DFT results

r²SCAN+rVV10 run on AlCaGeO₆Sr (F-43m) finished: heat of formation = -2.74 eV/atom
r²SCAN run on Cu2TiO4 (C2/m) finished: heat of formation = -1.67 eV/atom
r²SCAN run on AgCuO₃ (Cc) finished: heat of formation = -0.29 eV/atom
r²SCAN run on Si₄TaV (P6₄22) finished: heat of formation = -0.43 eV/atom
HSE06+D3 run on Bi₂SeTe₂ (R-3m) finished: heat of formation = -0.33 eV/atom [observed: formation enthalpy = -112 kJ/mol, or -0.232 eV/atom]
r²SCAN+rVV10 run on Ba₄Bi₃F₄ (I4/mmm) finished: heat of formation = -2.67 eV/atom
HSEsol run on Al₂MgSe₄ (R-3m) finished: heat of formation = -1.12 eV/atom
r²SCAN+rVV10 run on GaSO3Cl2F (P-1) finished: heat of formation = -1.53 eV/atom